## star-C4 adsorbed on Ni-terminated δ-Ni2Si(100) (axes b < a < c), star-C4: three bare carbon atoms around a fourth
rev-vdW-DF2 results
remark: this method missed its lab check; the surface itself rearranges
formation energy (against CH4(g) and H2(g)): 8.86 eV

## low-density a-InGaZnO4 (ρ = 5.53 g/cm³), Ga atom (neighbours O at 1.83, 1.85, 1.88 and 1.93 Å; nearest metal Zn at 3.10 Å; 2.61 Å from the defect) at interstitial H (charge 0; as H on metal; nearest metals Zn at 1.7 Å, Zn at 1.8 Å, Ga at 2.6 Å, Ga at 3.3 Å and Zn at 3.3 Å)
HSE06 on r2SCAN geometries results
remark: a learned potential made the glass; this method's Ga and In couplings were 30 to 70% too small in two measured radicals; the isotropic part lacks core polarization; this form is never the stable one in HSE06
isotropic ⁶⁹Ga hyperfine coupling: -23.0 MHz
principal ⁶⁹Ga hyperfine value (smallest in size): -21.9 MHz
principal ⁶⁹Ga hyperfine value (middle in size): -23.2 MHz
principal ⁶⁹Ga hyperfine value (largest in size): -24.0 MHz

## PH3/β-Si3N4(0001) with 6.0 NH2 and 6.0 NH per nm², 0.67 intact molecules per nm²
rev-vdW-DF2//r2SCAN+rVV10 results
remark: not checked against measurements
adsorption energy (negative if bound): -0.21 eV

## hydroxylated monoclinic HfO2(-111) surface (2.3 terminal OH/nm², 2.3 bridging OH/nm²), O atom (in ClOS; bonded to S, and to Hf of the surface) of reacted SOCl2 (split into ClOS (on Hf and O) and Cl (on Hf)), θ = 0.76 nm⁻²
HSE06 ΔSCF on r2SCAN+rVV10 geometries results
remark: not checked against measurements; other products may be lower
core-level O 1s binding-energy shift (relative to O bonded to S in gaseous SOCl2): -1.17 eV

## alpha-aluminium trifluoride, Be_Al defect
hybrid DFT (HSE06) results
remark: a lower state may be missing; not checked against measurements
emission width at 300 K (electron capture at charge 0): 1.12 eV

## pair of neutral As and Rb atoms in vacuum, state: lowest found, ratio: interaction energy / unscreened nuclear repulsion energy
scalar-relativistic r2SCAN results
remark: not checked against measurements
screening function (2.2 Å apart): 0.000190
screening function (2.4 Å apart): 2.45e-05
screening function (2.6 Å apart): -8.61e-05
screening function (2.8 Å apart): -0.000148

## pair of neutral Ga and In atoms in vacuum, classical trajectories on the repulsive branch of the lowest potential curve found, In impinging on stationary Ga, laboratory impact energy
scalar-relativistic r2SCAN results
remark: not checked against measurements
nuclear stopping cross section (at 265 eV): 555 eV Å²
nuclear stopping cross section (at 794 eV): 1080 eV Å²
nuclear stopping cross section (at 2647 eV): 1960 eV Å²
nuclear stopping cross section (at 7940 eV): 3100 eV Å²

## bare W(110), ordered monolayer of the thiol C10H5F17S (R-SH → RS* + ½ H2, R = 1H,1H,2H,2H-perfluorodecyl), 2.36 molecules per nm², 1 per cell
BEEF-vdW on rev-vdW-DF2 geometries results
remark: this kind of calculation missed its lab check; such changes were mostly too negative
change in work function on coating: -0.16 eV

## B2 Be1 Ir5 Mg2 (P4/mbm, tetragonal), relaxed using the r2SCAN functional
HSE06 + Boltzmann transport with a constant mean free path results
remark: not checked against measurements
transverse orbital magnetoresistance Δρ/ρ (averaged over three axes, with field times mean free path at 100 T nm): 5.3 %
transverse orbital magnetoresistance Δρ/ρ (averaged over three axes, with field times mean free path at 1000 T nm): 120 %
longitudinal orbital magnetoresistance Δρ/ρ (averaged over three axes, with field times mean free path at 100 T nm): 4.2 %
longitudinal orbital magnetoresistance Δρ/ρ (averaged over three axes, with field times mean free path at 1000 T nm): 73 %

## the gas-phase reaction HfCpCl3 + B(OH)(OSiH3)2 → Hf(OB(OSiH3)2)Cl3 + CpH, second reactant: a molecular model of boron's hydroxyl; surface modeled: silica
r2SCAN-D4//ωB97X-D3(BJ) results
remark: not checked against measurements; another of the model's groups binds in the highest saddle, which may lie too low; part of the path wasn't followed, so the barrier may be higher
activation enthalpy at 298 K (from separated reactants, singlet path): 56.0 kJ/mol

## Cl on O's site in amorphous In-Ga-Zn oxide (In:Ga:Zn = 2:1:2), at an O site originally bonded to Zn at 1.98 Å, In at 2.08 Å, In at 2.09 Å
HISS results
remark: a learned potential made the glass; not checked against measurements; one site in one model; the ion has left its site, so it's more like an interstitial near a neutral vacancy
transition level below conduction band (+1/-1): -0.20 eV

## H/Si(100)-(2×1) at one H per dimer atom, HfCl4 adsorbed on a full inhibitor layer of butylphosphonic acid (bound by BuPO3H2 + H* → PC4H10O3* + H2; 5.1 per nm²), supercell area of 1.18 nm²
r2SCAN+rVV10 results
shortest distance from the molecule's Hf to an inhibitor's H: 3.24 Å
height of the precursor's Hf above the undisturbed layer's top heavy atom: 2.2 Å